compound, space group, case, observed, theory, remark, surface formation energy [J/m²]
PtCu2(010) slab, "P21/m, No. 11", thickness t = 4.1 Å, -, r2SCAN, -, 1.97
Cs2S3(100) slab, "Cmc21, No. 36", thickness t = 15.7 Å, -, PBE, -, 0.15
CaCd2P2(11-20) slab, "P-3m1, No. 164", thickness t = 6.5 Å, -, PET-OMat-S (machine-learned potential), -, 0.73
B2 TiOs(110) slab, -, thickness t = 13.0 Å, -, PBEsol, -, 3.20
B1 ThSb(001) slab, -, thickness t = 15.7 Å, -, MACE-MPA-0 (machine-learned potential), -, 0.67
SrAl4(100) slab, "I4/mmm, No. 139", thickness t = 6.6 Å, -, PBE+D3, doubtful: it includes the strain energy of another functional's geometry, 1.02
AuBe, P213, "(001) surface, 4.7 Å film", -, PBEsol, -, 1.23
FeSi-type CoSi(001) slab, -, thickness t = 8.8 Å, -, PBE, doubtful: it includes the strain energy of another functional's geometry, 1.89
Sc3Al2N5, C2/m, "(100) surface, 13.2 Å film", -, r2SCAN, doubtful: it includes the strain energy of another functional's geometry, 3.16
zinc-blende AlSb(110) slab, -, thickness t = 13.2 Å, -, PBEsol+D3, doubtful: it includes the strain energy of another functional's geometry, 0.79
Al3As2Sb(11-20) slab, "P3m1, No. 156", thickness t = 6.2 Å, -, PBE, doubtful: it includes the strain energy of another functional's geometry, 0.66
TiWAsP, Imm2, "(010) surface, 5.0 Å film", -, PET-OMAD-S (machine-learned potential), -, 2.41
PtNiGe2, Pmn21, "(100) surface, 3.6 Å film", -, PET-OMat-S (machine-learned potential), -, 0.81
Si2CGe(11-20) slab, "P3m1, No. 156", thickness t = 8.7 Å, -, LDA, doubtful: it includes the strain energy of another functional's geometry, 0.63
Ta2O5(010) slab, "Pmmn, No. 59", thickness t = 19.7 Å, -, revPBE, -, 0.57
Sr2HfTiO6(100) slab, "I4/m, No. 87", thickness t = 5.7 Å, -, PBE, -, 0.89
Ni2In3(0001) slab, "P-3m1, No. 164", thickness t = 5.3 Å, -, MACE-MPA-0 (machine-learned potential), -, 0.92
C14 Mg2Y, P63/mmc, "(10-10) surface, 10.4 Å film", -, r2SCAN, doubtful: it includes the strain energy of another functional's geometry, 0.99
Sc3In2N5(010) slab, "Immm, No. 71", thickness t = 9.1 Å, -, PBEsol, -, 1.09
LaYSi(100) slab, "I4/mmm, No. 139", thickness t = 4.4 Å, -, PBEsol, -, 0.92
matlockite-type SrFCl(100) slab, -, thickness t = 6.2 Å, -, MACE-MPA-0 (machine-learned potential), -, 0.46
In(111) slab, "Im-3m, No. 229", thickness t = 7.7 Å, In (I4/mmm): mean surface energy = 0.6 J/m², MACE-MPA-0 (machine-learned potential), -, 0.37
ZrO2(101) slab, "P42/nmc, No. 137", thickness t = 11.8 Å, "ZrO2 (tetragonal, P42/nmc): mean surface energy = 0.9 J/m² (nanostructure, surface enthalpy, nanocrystalline samples, area from XRD crystallite size, oxide melt solution calorimetry)", PBEsol, -, 1.17
sanmartinite (ZnWO4), -, "(001) face, thickness t = 5.0 Å", -, SevenNet-l3i5 (machine-learned potential), -, 0.68
Ti2NCl(11-20) slab, "P-6m2, No. 187", thickness t = 6.0 Å, -, PBE, -, 0.94
CSi2, C2/m, "(010) surface, 8.1 Å film", -, PET-OMAD-S (machine-learned potential), -, 1.49
MnP-type PdSi(001) slab, "Pnma, No. 62", thickness t = 12.2 Å, -, PET-OMat-S (machine-learned potential), -, 1.36
hcp Re(11-20) slab, "P63/mmc, No. 194", thickness t = 5.5 Å, -, PET-OMAD-S (machine-learned potential), -, 3.39
Fe(111) slab, "Fm-3m, No. 225", thickness t = 5.9 Å, Fe (phase not stated): mean surface energy = 2.1 J/m² (generally measured just below melting point), LDA, doubtful, 3.49
KNa2SbS4(001) slab, "I-42m, No. 121", thickness t = 7.8 Å, -, r2SCAN, -, 0.22
perovskite BaZrS3(001) slab, "Pnma, No. 62", thickness t = 6.9 Å, -, PBEsol, -, 0.54
Co(001) slab, "Fm-3m, No. 225", thickness t = 14.1 Å, Co (Fm-3m): mean surface energy = 1.95 J/m² (solid at melting point), MEAM (force field), -, 2.28